Task: estimate the DFT (r2SCAN) result for Ba₂CuIn₇ (space group P4̄m2).
Answer: optical dielectric constant (real part, 633 nm) -4.3 and absorptive part ε_2 of the complex permittivity for 633 nm light 22